Computed values

Q: What does HSE06 hybrid DFT give for Zr on Si's site next to interstitial H in α-quartz SiO2 [P3221] (net spin 0 μB at charge +1 and 1 μB at charge 0) (remark: one charge is never the lowest (negative U); such values missed their lab check)?
A: The full width at half maximum of the emission band at 0 K for electron capture at charge +1 is 0.58 eV and the free-to-bound emission linewidth at 0 K (hole capture in charge state 0) is 0.60 eV.

Q: What does RPBE on r²SCAN+rVV10 geometries give for a wurtzite Al0.86Sc0.14N(0001) film sandwiched between V-terminated VN(111) electrodes under short-circuit conditions (8-cation-plane alloy slab with ordered zigzag chains of the minor cation, VN in the NaCl structure epitaxially strained to the slab, atomically abrupt contacts, no domain walls) (remark: the same calculation in HSE06 missed its lab check)?
A: The electron barrier Φ_e at the interface with negative bound polarization charge is 1.01 eV, the electron barrier height for polarization directed toward the interface is 1.89 eV, the p-type Schottky barrier with polarisation pointing away from the interface is 2.55 eV and the Φ_p (P pointing toward the interface) is 1.67 eV.